Within HSE06, BaCaAs2 (P-6m2, hexagonal) is found to have a unit cell dimension a of 4.779 angstrom, a lattice parameter c of 6.371 angstrom, a mass per unit volume of 4.312 g/cm^3, a mean nearest-neighbour (NN) spacing of 2.862 angstrom and an average As nearest-neighbor distance of 2.525 angstrom.

A substitutional Mg impurity at the Zn site (Mg_{Zn}) (next to 2 Cu and 10 Zn) in CuZn8 (I4/mmm, tetragonal) (sublattice concentration 1/24) was studied in r2SCAN, where its unit cell dimension a equals 8.105 angstrom, its lattice parameter c equals 3.822 angstrom, its average of the 12 shortest interatomic distances from the doping site equals 2.737 angstrom and its relative change in volume per atom equals 1.405 %.

Within PBEsol, a slab cut parallel to the (110) plane of V4WRu (film thickness ~8 Å) is found to have a unit cell dimension a of 4.216 angstrom, a cell parameter along the b axis of 9.016 angstrom, a mean nearest-neighbour (NN) spacing of 2.510 angstrom and a geometric thickness (center to center of the outermost atoms) of 6.355 angstrom.

Within r2SCAN, CrNi3S4 (P-43m, cubic) is found to have a unit cell dimension a of 5.172 angstrom, a mass per unit volume of 4.276 g/cm^3, a mean nearest-neighbour (NN) spacing of 2.179 angstrom and a mean Ni–neighbor distance (4 nearest neighbors) of 2.214 angstrom.

Within r2SCAN, a substitutional Mn impurity at the Ir site (Mn_{Ir}) in IrCoCu2Al6 (P3m1, trigonal) (sublattice concentration 1/4) is found to have a unit cell dimension a of 4.080 angstrom, a lattice parameter c of 10.04 angstrom, an average of the 11 shortest interatomic distances from the doping site of 2.553 angstrom and a relative change in volume per atom of -0.727 %.

N substituting for O (site 3 of 3) in K2LiBO3 (P1) (1 in 18) was studied in HSE06, where its unit cell dimension a equals 8.816 angstrom, its cell parameter along the b axis equals 6.095 angstrom, its lattice parameter c equals 7.372 angstrom, its average distance from the dopant site to its nearest neighbor equals 1.440 angstrom and its relative change in volume per atom equals 0.832 %.

Within HSE06, Cs2RbMnO4 (Imm2, orthorhombic) is found to have a unit cell dimension a of 6.403 angstrom, a cell parameter along the b axis of 8.589 angstrom, a lattice parameter c of 6.757 angstrom, a mass per unit volume of 4.202 g/cm^3, a mean nearest-neighbour (NN) spacing of 2.110 angstrom and a smallest interatomic separation of 1.681 angstrom.

Within r2SCAN, a substitutional Ge impurity at the Ga site (Ge_{Ga}) (11-fold site) in Ti2RhGa3 (P63/mmc, hexagonal) (sublattice concentration 1/18) is found to have a unit cell dimension a of 4.309 angstrom, a lattice parameter c of 11.37 angstrom, an average of the 11 shortest interatomic distances from the doping site of 2.774 angstrom and a relative change in volume per atom of 0.035 %.

GeSi7 (R-3m) was studied in r2SCAN, where its unit cell dimension a equals 4.906 angstrom and its lattice parameter c equals 24.82 angstrom.

Tm2Pd2In (P4/mbm) was studied in PBEsol, where its unit cell dimension a equals 7.510 angstrom, its lattice parameter c equals 3.761 angstrom, its mass per unit volume equals 10.42 g/cm^3, its mean nearest-neighbour (NN) spacing equals 2.829 angstrom and its smallest interatomic separation equals 2.773 angstrom.

Within r2SCAN, a substitutional Ni impurity at the Zn site (Ni_{Zn}) (9-fold site) in Y2PtZn5 (P21/m, monoclinic) (sublattice concentration 1/20) is found to have a unit cell dimension a of 4.095 angstrom, a cell parameter along the b axis of 8.909 angstrom, a lattice parameter c of 8.270 angstrom, an average of the 9 shortest interatomic distances from the doping site of 2.692 angstrom and a relative change in volume per atom of -0.699 %.

Within r2SCAN, a substitutional Al impurity at the Si site (Al_{Si}) (site 3 of 3) in Sn3Si5Ge8 (I-4, tetragonal) (sublattice concentration 1/10) is found to have a unit cell dimension a of 5.774 angstrom, a lattice parameter c of 22.99 angstrom, an average of the 4 shortest interatomic distances from the doping site of 2.482 angstrom and a relative change in volume per atom of 0.746 %.

Pt substituting for Au (site 2 of 3) in Au3Cu (C2/m) (1 in 24) was studied in r2SCAN, where its unit cell dimension a equals 5.635 angstrom, its cell parameter along the b axis equals 5.631 angstrom, its lattice parameter c equals 8.579 angstrom, its average of the 12 shortest interatomic distances from the doping site equals 2.801 angstrom and its relative change in volume per atom equals -0.593 %.

Within PBEsol, RbTlIn2I4 (P2/m, monoclinic) is found to have a unit cell dimension a of 8.519 angstrom, a cell parameter along the b axis of 4.914 angstrom, a lattice parameter c of 8.524 angstrom, a mass per unit volume of 5.067 g/cm^3, a mean nearest-neighbour (NN) spacing of 3.442 angstrom and a lattice angle β of the conventional cell of 109.4 deg.

Mn substituting for Cu (site 2 of 2) in BaCu3O4 (Cmmm) (1 in 12) was studied in r2SCAN, where its unit cell dimension a equals 5.514 angstrom, its cell parameter along the b axis equals 11.07 angstrom, its lattice parameter c equals 3.925 angstrom, its average of the 4 shortest interatomic distances from the doping site equals 1.881 angstrom and its relative change in volume per atom equals 0.220 %.

LaBiO4 (P21/c, monoclinic) was studied in r2SCAN, where its unit cell dimension a equals 7.946 angstrom, its cell parameter along the b axis equals 5.706 angstrom, its lattice parameter c equals 8.002 angstrom and its lattice angle β of the conventional cell equals 99.06 deg.

Within r2SCAN, P substituting for Zn in ZnTe (F-43m) (1 in 16) is found to have a unit cell dimension a of 6.140 angstrom, an average of the 4 shortest interatomic distances from the doping site of 2.795 angstrom and a relative change in volume per atom of 1.318 %.

S substituting for O (site 2 of 2) in CuGaO2 (Pna21) (1 in 16) was studied in r2SCAN, where its unit cell dimension a equals 5.447 angstrom, its cell parameter along the b axis equals 6.587 angstrom, its lattice parameter c equals 5.429 angstrom, its average of the 3 shortest interatomic distances from the doping site equals 2.200 angstrom and its relative change in volume per atom equals 3.428 %.

Ag5Cu4 (Fmm2, orthorhombic) was studied in r2SCAN, where its unit cell dimension a equals 3.917 angstrom, its cell parameter along the b axis equals 11.85 angstrom, its lattice parameter c equals 11.45 angstrom, its mass per unit volume equals 9.921 g/cm^3, its mean nearest-neighbour (NN) spacing equals 2.623 angstrom and its smallest interatomic separation equals 2.571 angstrom.

A substitutional Sb impurity at the Mg site (Sb_{Mg}) in Mg2PN3 (Cmc21, orthorhombic) (x_Sb = 25%) was studied in HSE06, where its unit cell dimension a equals 9.756 angstrom, its cell parameter along the b axis equals 5.946 angstrom, its lattice parameter c equals 4.965 angstrom, its average of the 4 shortest interatomic distances from the doping site equals 2.513 angstrom and its relative change in volume per atom equals 11.46 %.

Within r2SCAN, Hf4Ir3Zn (I4/mmm, tetragonal) is found to have a unit cell dimension a of 4.634 angstrom and a lattice parameter c of 13.28 angstrom.

Co4CuAl5 (P4/mmm, tetragonal) was studied in r2SCAN, where its unit cell dimension a equals 2.823 angstrom and its lattice parameter c equals 14.51 angstrom.

Sb substituting for Bi in Sc4GeCBi (P21/m) (1 in 4) was studied in r2SCAN, where its unit cell dimension a equals 6.240 angstrom, its cell parameter along the b axis equals 6.253 angstrom, its lattice parameter c equals 7.922 angstrom, its average of the 9 shortest interatomic distances from the doping site equals 3.058 angstrom and its relative change in volume per atom equals -0.548 %.

Within rVV10, a substitutional Br impurity at the S site (Br_{S}) (site 2 of 8) in MoVSn2S8 (P3m1, trigonal) (sublattice concentration 1/32) is found to have a unit cell dimension a of 3.447 angstrom, a lattice parameter c of 24.50 angstrom, an average of the 3 shortest interatomic distances from the doping site of 2.973 angstrom and a relative change in volume per atom of 1.208 %.

Ti3VO8 (P2/m, monoclinic) was studied in HSE06, where its unit cell dimension a equals 4.540 angstrom, its cell parameter along the b axis equals 2.952 angstrom and its lattice parameter c equals 9.083 angstrom.

A substitutional O impurity at the F site (O_{F}) (site 2 of 3) in cryolite-type Na3NiF6 (sublattice concentration 1/24) was studied in HSE06 (remark: doubtful: the cells may differ in a second way, such as a distortion that only some of them made, so their differences needn't come from the stated change), where its unit cell dimension a equals 5.427 angstrom, its cell parameter along the b axis equals 5.665 angstrom, its lattice parameter c equals 9.717 angstrom and its average distance from the dopant site to its nearest neighbor equals 1.735 angstrom.

Within r2SCAN, a substitutional Ge impurity at the Sb site (Ge_{Sb}) in CuSbF6 (Fm-3m, cubic) (sublattice concentration 1/4) is found to have a unit cell dimension a of 7.965 angstrom, an average of the 6 shortest interatomic distances from the doping site of 1.827 angstrom and a relative change in volume per atom of -3.712 %.

Within r2SCAN, a substitutional Zn impurity at the Cd site (Zn_{Cd}) in CuCd2GaTe4 (I-42m, tetragonal) (sublattice concentration 1/8) is found to have a unit cell dimension a of 6.243 angstrom, a lattice parameter c of 12.61 angstrom, an average of the 4 shortest interatomic distances from the doping site of 2.664 angstrom and a relative change in volume per atom of -1.320 %.

Within r2SCAN, a substitutional Lu impurity at the Ti site (Lu_{Ti}) (11-fold site) in Ti2Sn (P63/mmc, hexagonal) (x_Lu = 8.33%) is found to have a unit cell dimension a of 4.778 angstrom, a lattice parameter c of 5.681 angstrom, an average of the 11 shortest interatomic distances from the doping site of 3.018 angstrom and a relative change in volume per atom of 3.164 %.

Within HSE06, La2YIn3Te6 (C2/m, monoclinic) is found to have a unit cell dimension a of 7.887 angstrom, a cell parameter along the b axis of 13.65 angstrom, a lattice parameter c of 8.513 angstrom, a mass per unit volume of 5.626 g/cm^3, a mean nearest-neighbour (NN) spacing of 3.209 angstrom and a lattice angle β of the conventional cell of 108.0 deg.

ScGeSe (P4/nmm, tetragonal) was studied in r2SCAN, where its unit cell dimension a equals 3.694 angstrom and its lattice parameter c equals 8.625 angstrom.

ZrMo2B4 (Immm) was studied in r2SCAN, where its unit cell dimension a equals 3.130 angstrom, its cell parameter along the b axis equals 3.291 angstrom, its lattice parameter c equals 13.93 angstrom, its mass per unit volume equals 7.552 g/cm^3, its mean nearest-neighbour (NN) spacing equals 2.063 angstrom and its smallest interatomic separation equals 1.826 angstrom.